We ran r²SCAN with HSE06 band edges on interstitial Ti in α-Ga2O3 (R-3c) (remark: a lower state may be missing; less sure for a partly filled d or f shell; an unsure finite-size correction; a charge may not be stable; the host's gap may be too narrow) and found that its (2+/3+) level relative to the valence band maximum is 3.58 eV and its (2+/3+) level's depth below the conduction band minimum is 1.05 eV.
When an In atom (bonded to 5 O; 2.96 Å from the defect) at an O vacancy (charge 0; the missing O was bonded to 1 Ga and 2 Zn; nearest metals Ga at 1.6 Å, Zn at 1.7 Å, Zn at 1.8 Å, In at 3.0 Å and Ga at 3.4 Å) in amorphous 5:1:3 indium-gallium-zinc oxide is calculated with r2SCAN (remark: not checked against measurements; a learned potential made the glass; with the core hole its sign may differ), the initial-state contribution to the In 1s binding energy shift from the average over In atoms in the defect-free film is 0.40 eV and the ΔE$_B$(In 1s, initial state) with respect to the same site in the defect-free cell is -0.14 eV.
We ran optB88-vdW//r²SCAN+rVV10 on the reaction hexyne → C6H10* (in which its C bonds to the surface's N; hexyne = 3-hexyne) on bare TiN(100) surface (1.16 nm² periodic slab model) (remark: not checked against measurements) and found that its E(adsorbed products) − E(separated reactants) is -0.73 eV.
We ran r²SCAN on HSE06 geometries on Zn$_{Ga}$ in InGaZnO$_4$ (#10) (Ga and Zn ordered in rows, charge 0, spin 1/2, about Cs symmetry, nucleus: O with 3 Zn at 1.98 to 1.99 Å and 1 Ga at 2.00 Å, 2.62 Å from the atom with the most spin) (remark: in a test radical the isotropic part was over 25% off the all-electron value) and found that its ¹⁷O hyperfine coupling (A$_{xx}$ + A$_{yy}$ + A$_{zz}$)/3 is -12.3 MHz and its ¹⁷O anisotropic hfi parameter (A∥ − a)/2 is -16.5 MHz.
We ran LAK on r²SCAN geometries on an In atom (bonded to 6 O at 2.06 to 2.47 Å) in amorphous 1:2:1 indium-gallium-zinc oxide (no defects, quench #3) (remark: such values missed their lab check, which had only other elements; a learned potential made the glass) and found that its QCC C_Q for In-115 is 266 MHz.
When a short-circuited Rh(001)/PbTiO$_3$(001)/Rh(001) capacitor with a tetragonal P4mm film (17 cation planes thick, ending in TiO2, fcc Rh strained to fit the film, abrupt single-domain model) is calculated with spin-polarized r²SCAN+rVV10 on geometries relaxed without spin (remark: the same calculation in HSE06 missed its lab check; carriers spilled into the film in r2SCAN+rVV10, so barriers and fields reflect a pinned band edge, not the interface), the φ$_{Bn}$ at the interface where P points from the electrode into the film is 0.67 eV, the n-type Schottky barrier with polarisation pointing towards the interface is -0.36 eV, the p-type SBH (polarization away from the interface) is 1.32 eV and the hole barrier height for polarization directed toward the interface is 2.35 eV.
When the reaction Ru(CF3C(O)CC(CF3)O)(hfac)(CO)2* → Ru(hfac)(CO)2* + CF3C(O)CC(CF3)O* on Ru(0001) (hfac: hexafluoroacetylacetonate) is calculated with optB88-vdW//rev-vdW-DF2 (remark: the same calculation in rev-vdW-DF2 missed its lab check; close to its periodic image, so may depend on the cell's size), the intrinsic activation energy of the surface step, from the adsorbed reactant is 0.86 eV.
We ran r²SCAN+rVV10 on Hf$_{0.5}$Zr$_{0.5}$O$_2$ with the tetragonal P42/nmc structure (Hf$_{16}$Zr$_{16}$O$_{64}$ SQS supercell, one configuration, matched to the polar phase's (101) plane at -3% biaxial strain, own lowest-energy orientation) and found that its effective coordination number (ECN) of Hf is 6.5, its average bond distance of Hf to its bonded neighbors is 2.115 Å, its effective coordination number (ECN) of Zr is 6.5, its average bond distance of Zr to its bonded neighbors is 2.130 Å, its effective coordination number (ECN) of O is 3.3 and its average bond distance of O to its bonded neighbors is 2.123 Å.
We ran RPBE//r²SCAN+rVV10 on a neutral Al atom on Si's site in clean Si(001)-2×1, calculated in a cell of four dimers (1.18 nm² simulation cell) (remark: r2SCAN+rVV10 missed its lab check; may include the trapping of the dopant's carrier) and found that its ΔE$_{seg}$ (L9 → L6), <0 favourable is 0.14 eV.
We ran r²SCAN+rVV10 on the reaction Mo(C6H6)2 → C12H11Mo* + H* (by C-H scission) at a full inhibitor layer of (dimethylamino)trimethylsilane (bound by SiMe3(NMe2) → SiC5H14N* + ½ H2; 2.0 per nm²), less one molecule per cell, on clean W(110) (1.48 nm² periodic slab model) (remark: not checked against measurements; a structure isn't fully relaxed) and found that its transition-state level, with the zero of energy at the separated reactants is -3.44 eV, its ΔE$_{TS}$, inhibited minus uninhibited surface, each at its best site is 0.41 eV and its E(adsorbed products) − E(separated reactants) is -4.02 eV.
When a Ga atom (bonded to 4 O; 3.54 Å from the defect) at interstitial H (charge +1; as a hydroxyl; nearest metals In at 2.4 Å, In at 2.5 Å, Ga at 2.6 Å, In at 2.8 Å and In at 3.0 Å) in amorphous 2:1:1 indium-gallium-zinc oxide is calculated with HSE06 on r²SCAN geometries (remark: such values missed their lab check; a learned potential made the glass), the ⁷¹Ga quadrupolar coupling constant C_Q is 17.1 MHz.
We ran rev-vdW-DF2 on r²SCAN+rVV10 geometries on one H2O molecule on free-standing pristine monolayer InSe (remark: r2SCAN+rVV10 missed its lab check on the few such cases measured; an electronic state is unsure) and found that its energy at the minimum within the aperture relative to the separated gas and sheet is 0.94 eV.
When a-HfO$_2$/a-InGaZnO$_4$ interface with a nearby oxygen vacancy (0.0 Å into the amorphous HfO2 from interface 1, total charge +2, reaction: H in the O vacancy + H on a nearby anion → the vacancy + H2) is calculated with r2SCAN (remark: one path at one site in one model; may include a change elsewhere in the stack; the products have a lower arrangement; not checked against measurements), the reverse energy barrier is 0.63 eV and the ΔE$_{rxn}$ is 0.54 eV.
We ran PBE0-D3(BJ)//ωB97X-D3(BJ) on the pre-reactive complex in the gas-phase reaction of Al(CH$_3$)$_3$ with Si(NH$_2$)(OSiH$_3$)$_3$ to give Al(CH$_3$)$_2$(NH$_2$) and Si(CH$_3$)(OSiH$_3$)$_3$ (singlet; second reactant: a molecular model of an amino group on oxide; surface modeled: silicon oxynitride) (remark: not checked against measurements) and found that its enthalpy at 298 K with respect to the infinitely separated reactants is -91.5 kJ mol⁻¹.
We ran r²SCAN molecular dynamics on one impact of a neutral 50 eV Ar atom on rearranged form of amorphous SiO2 with F (incident along the normal, aimed at a point 0.1 Å from the middle of the widest gap between the top atoms, on a line that passes 1.84 Å from F 0.5 Å below the top and 1.56 Å from O 1.2 Å below the top, slab at 0 K, depths below the host's highest atom, negative above it) (remark: one trajectory, not a mean; a learned potential made the glass) and found that its potential energy change ΔV at 254.1 fs along the trajectory is 24.32 eV.
When the reaction AlHCl* → AlH* + Cl* on Co(0001) is calculated with r²SCAN+rVV10//rev-vdW-DF2 (remark: the same calculation in rev-vdW-DF2 missed its lab check; the saddle is mainly another motion than the bond's breaking), the intrinsic activation energy of the surface step, from the adsorbed reactant is 0.06 eV.
We ran RPBE on V$_{Si}$ in Rh$_2$Si (#62) (remark: the same calculation in r2SCAN missed its lab check on diffusion in compounds) and found that its effective defect formation energy in the stoichiometric compound at 300 °C is 1.35 eV.
We ran LC-ωPBE-D3(BJ)/SMD//B3LYP-D4 on Si-Ge bond oxidation in SiGe (modeled as a Si(GeH$_3$)$_2$F-GeH$_3$ cluster) by peracetic acid (PAA) in aqueous solution (stepwise oxidative pathway, 1 M etchant, 3 added explicit waters) (remark: this method missed its lab check) and found that its ΔG$_{RC}$ relative to isolated reactants (T = 25 °C) is 21.6 kJ mol⁻¹, its Gibbs free energy of the intermediate (adduct) relative to the separated reactants at 25 °C is 48.2 kJ mol⁻¹, its Gibbs energy of the second transition state relative to the separated reactants (Ge-O forms, Si-Ge breaks, O-O breaks and 2 H transfers, 25 °C) is 99.0 kJ/mol and its Gibbs energy ΔG of the post-reactive complex relative to the reactants at infinite separation (25 °C) is -430.4 kJ mol⁻¹.
We ran r2SCAN on near-interfacial nitrogen vacancy in the Al$_2$O$_3$/GaN(0001) system (4.1 Å into the GaN from interface 1, the Ga face, (0001), of GaN against Al2O3, total charge +2, reaction: H in the N vacancy → the vacancy + H on a nearby anion) (remark: one path at one site in one model; not checked against measurements) and found that its E$_a$,fwd is 2.27 eV.
We ran rev-vdW-DF2//r²SCAN+rVV10 on the ligand transfer F* + Si(CH3)4 → CH3* + SiF(CH3)3, which hands CH3 to a top Ti atom (originally bonded to 4 O and 2 F) on anatase TiO$_2$(101) covered with 10.3 F per nm² (in-plane supercell area: 1.16 nm2) (remark: not checked against measurements) and found that its adsorption energy before reaction (negative if bound) is -0.29 eV, its energy change of reaction, separated reactants to products after desorption is 0.37 eV, its energy of the adsorbed products relative to the separated reactants, before desorption is 0.07 eV and its reaction energy of the product desorption step is 0.30 eV.
When Pd$_{Ni}$ in NiSi (#62) is calculated with RPBE + defect scattering theory (remark: not checked against measurements), the Tr(Δρ$_0$)/(3c) (c → 0) is 0.928 μΩ cm per at.%.
When the reaction MoH2Cp2(g) + 20 N2O(g) → Mo(s) + 10 CO2(g) + 6 H2(g) + 20 N2(g) is calculated with r²SCAN+rVV10//rev-vdW-DF2 (remark: this method missed its lab check, putting depositions too far uphill), the ZPE-uncorrected reaction energy (electronic energies only) is -47.87 eV, the Gibbs reaction energy at 200 °C, all gases at 1 bar each is -59.70 eV, the Gibbs reaction energy at 300 °C, all gases at 1 bar each is -61.80 eV and the Gibbs reaction energy at 400 °C, all gases at 1 bar each is -63.95 eV.
We ran r²SCAN+rVV10 with HSE06 band edges on Mo$_{Ge}$ in cristobalite-like GeSe$_2$ (#122) (optimal growth conditions for doping, Mo at -1.42 eV and Ge at -0.06 eV on a chemical-potential scale where the pure elements are 0) (remark: not checked against measurements) and found that its defect formation energy at the valence band maximum (q = +2) is 1.19 eV, its defect formation energy at the valence band maximum (q = +1) is 1.22 eV, its defect formation energy at the valence band maximum (q = 0) is 2.13 eV, its defect formation energy at the valence band maximum (q = -1) is 3.78 eV, its defect formation energy at the valence band maximum (q = -2) is 5.55 eV and its defect formation energy at the valence band maximum (q = -3) is 7.97 eV.
We ran HSE06 on diffusion of Si-site As via Si vacancies in diamond cubic Si (path: the lowest for long-range travel, charge -1) (remark: a change of spin could lower the barrier; the same calculation in r2SCAN missed its lab check) and found that its lowest principal value of the migration dipole tensor, P$_{saddle}$ − ⟨P$_{ground}$⟩ with the ground state averaged over its orientations (positive when it dilates the lattice) is -15.0 eV, its intermediate principal value of the saddle-point elastic dipole tensor relative to the orientation-averaged ground state (positive = expansive) is -5.8 eV and its largest eigenvalue of ΔP$_{ij}$ = P$_{ij}$(saddle) − ⟨P$_{ij}$(ground state)⟩ averaged over orientations (positive for lattice expansion) is 0.6 eV.
We ran r²SCAN+rVV10 on PH$_3$ adsorbed on the amorphous HfO$_2$ surface carrying 6.7 OH per square nanometre (adsorbed as the whole molecule, 0.84 per square nanometre) (remark: not checked against measurements; one small patch, and a learned potential made the glass) and found that its adsorption energy, negative when adsorption is favourable is -0.59 eV.
When the Cr + Sn system (two neutral atoms in free space) (lowest electronic state found, relative to the separated-atom limit) is calculated with scalar-relativistic ωB97M-V (remark: not checked against measurements), the interaction potential at an internuclear distance of 0.3 Å is 7750.9 eV, the interaction potential at an internuclear distance of 0.35 Å is 5221.9 eV, the interaction potential at an internuclear distance of 0.4 Å is 3652.9 eV, the interaction potential at an internuclear distance of 0.45 Å is 2644.3 eV, the interaction potential at an internuclear distance of 0.5 Å is 1954.5 eV and the interaction potential at an internuclear distance of 0.6 Å is 1060.0 eV.
We ran RPBE//rev-vdW-DF2 on CH$_3$C(CH)CH adsorbed on the N termination of epsilon-TaN(10$\bar{1}$1) (remark: the same calculation in rev-vdW-DF2 missed its lab check) and found that its E$_f$ (vs. CH$_4$(g), H$_2$(g)) is 3.68 eV.
When the gas-phase dissociation Al(hfac)⁻ → Al + hfac⁻ (hfac: hexafluoroacetylacetonato) is calculated with ωB97M-V//ωB97X-D3(BJ) (remark: not checked against measurements), the reaction energy for dissociation at 0 K is 3.56 eV.
We ran r²SCAN-D4//ωB97X-D3(BJ) on gaseous Ta(NEt)H3 (name: (ethylimido)trihydridotantalum) (remark: not checked against measurements) and found that its VIE is 9.49 eV, its adiabatic ionization energy is 9.06 eV, its vertical electron affinity is 0.46 eV, its adiabatic electron affinity is 0.67 eV and its negative-ion vertical detachment energy is 1.03 eV.
When the band of the antisymmetric Al-O stretch of OH bonded to three Al (mixed with the skeletal bend at OH bonded to three Al; motion of the slab's own bonds; 7 modes per cell) on chlorinated α-Al2O3(0001), with 5.1 terminal Cl and 5.1 bridging OH per nm² (slab model with a cell area of 1.4 nm²) is calculated with r²SCAN+rVV10 (remark: such values missed their lab check in r2SCAN+rVV10), the ν̃_harm of the band's lowest-wavenumber component is 637 cm^-1 and the harmonic wavenumber of the highest mode in the band is 652 cm^-1.
When Rh(acac)2(ads) on Rh(111) (acac: acetylacetonate) is calculated with rev-vdW-DF2, the q$_{Bader}$(ads) is -0.64 e, the adsorbate-induced work function change, one adsorbate per 1.57 nm² is -1.10 eV and the ω$_{max}$ of the adsorbate (harmonic) is 3038 cm^-1.
We ran TASK on N-decorated O vacancy near the interface of amorphous Al$_2$O$_3$ on amorphous SiO$_2$ (within non-crystalline Al$_2$O$_3$, 1.2 Å from interface no. 1) (remark: one site in one model; shallow levels aren't counted; includes a wider rearrangement of the stack) and found that its lowest-formation-energy charge state with the Fermi level at the valence band edge of amorphous Al$_2$O$_3$ is 2 e and its thermodynamically stable charge state for E$_F$ at the a-Al$_2$O$_3$ CBM is -1 e.